Computed values

| compound | space group | functional | remark | result |
|---|---|---|---|---|
| Cs2Ca2NpO6 | C2/m | r2SCAN | - | spontaneous magnetization 0.054 T |
| C₁₄H₁₃N₅OZn | P1̄, No. 2 | r2SCAN+rVV10 | - | mean Bader atomic volume of zinc 9.2 Å^3; mean Bader atomic volume of carbon 10.0 Å^3; mean Bader atomic volume of oxygen 13.4 Å^3; mean Bader atomic volume of nitrogen 13.3 Å^3; mean Bader atomic volume of hydrogen 6.5 Å^3 |
| Pd₅ZnSe | P4/mmm, No. 123 | r2SCAN | - | EFG V_zz (Zn) -0.41 ×10²¹ V/m²; Zn quadrupolar asymmetry parameter η_Q 0.00; magnitude of the Zn quadrupole coupling constant 1.21 MHz; maximum zinc nuclear quadrupole resonance (NQR) frequency 0.362 MHz; EFG V_zz (Se) -2.14 ×10²¹ V/m²; Se quadrupolar asymmetry parameter η_Q 0.00 |
| C₂₈H₂₀CuN₆O₈S₂ | P1̄, No. 2 | r2SCAN+rVV10 | - | Cu 3d electron count per atom (filled states) 9.3; centre of gravity of the occupied Cu 3d states with respect to the top of the valence band -2.16 eV; C 2p electron count per atom (filled states) 2.7; centre of gravity of the occupied C 2p states with respect to the top of the valence band -5.33 eV; O 2p electron count per atom (filled states) 4.5; centre of gravity of the occupied O 2p states with respect to the top of the valence band -4.03 eV |
| TaAuAl2 | P4/mmm | r2SCAN | - | average interband ε₂ between 800 and 2500 nm 20 |
| Zr₂Ag | C2/m, No. 12 | r2SCAN | - | shortest Ag–Ag distance 2.93 Å; nearest-neighbour Zr–Ag distance 2.95 Å |
| BaPr2PtO5 | P4/mbm | HSE06 | 4f levels left out | calculated minimum vertical gap between the valence and conduction bands 3.91 eV; calculated band gap including spin-orbit coupling 3.57 eV; calculated minimum vertical band gap in the presence of SOC 3.72 eV |
| Li₃V₅O₈ | C2/m, No. 12 | HSE06 | - | calculated minimum vertical gap between the valence and conduction bands 1.20 eV |
| Co2Ir6Ga | P42/mnm | r2SCAN | - | calculated band gap including spin-orbit coupling 0.00 eV |
| Sc₄Pt₂Al | R3̄m, No. 166 | r2SCAN | - | abs. cross section per particle volume (small sphere in water, 400–700 nm) 18 μm²/μm³; abs. cross section per particle volume (small sphere in water, 700–1350 nm) 6.8 μm²/μm³ |
| Mg₈IrGe₂ | C2/m, No. 12 | r2SCAN | - | Im ε_inter at ħω = 0.5 eV 31; Im ε_inter at ħω = 0.75 eV 19; Im ε_inter at ħω = 1 eV 18; Im ε_inter at ħω = 1.25 eV 25; Im ε_inter at ħω = 1.5 eV 35; Im ε_inter at ħω = 2 eV 31 |
| Na₂PbHfTe₄ | P2/m, No. 10 | r2SCAN+rVV10 shifted to the HSE06 gap | - | zero-frequency electronic refractive index 3.18; high-frequency dielectric constant 10.1; real part of the complex refractive index at 589 nm 4.37; Δn (long-wavelength limit) 0.544; 589 nm birefringence 2.329; direct-transition absorption onset at α = 1 × 10⁴ cm⁻¹ 1.20 eV |